Computed values

## antimony selenide (Sb2Se3), two-dimensional crystal
r²SCAN results
VBM depth below vacuum: 5.53 eV

## scacchite (manganese(II) chloride) [R-3m, no. 166], two-dimensional crystal, 1-layer slab
LDA results
remark: not the ground state
VBM depth below vacuum: 6.38 eV

## Al3 As1 P2 [Imm2, no. 44], (010) surface, t_film = 11.8 Å
PBE+D3 results
VBM depth below vacuum: 5.49 eV

## CdI2-type hafnium diselenide, two-dimensional crystal, 2-layer slab
LAK results
VBM depth below vacuum: 5.84 eV

## wurtzite copper(I) chloride [P63mc, no. 186], (11-20) surface, t_film = 7.6 Å
PBE+D3(BJ) results
VBM depth below vacuum: 5.07 eV

## As1 Ca1 Li1 [P-62m, no. 189], (10-10) surface, t_film = 12.4 Å
HSE06@PBE results
VBM depth below vacuum: 3.33 eV

## ordered W0.5Mo0.5Te2 [C2/m, no. 12], two-dimensional crystal, 2-layer slab
LDA results
VBM depth below vacuum: 5.01 eV

## beta-indium monoselenide, two-dimensional crystal, 1-layer slab
PBE0@PBE results
VBM depth below vacuum: 6.82 eV